| Compound | Symmetry | Functional | Single-crystal elastic constant C11 [GPa] | Single-crystal elastic constant C12 [GPa] | Single-crystal elastic constant C13 [GPa] | Single-crystal elastic constant C33 [GPa] | Single-crystal elastic constant C44 [GPa] | Single-crystal elastic constant C66 [GPa] |
|---|---|---|---|---|---|---|---|---|
| BaAgGa6 | P4/mmm | DFT-r2SCAN | 90.3 | 40.2 | 40.2 | 118 | 35.1 | 23.0 |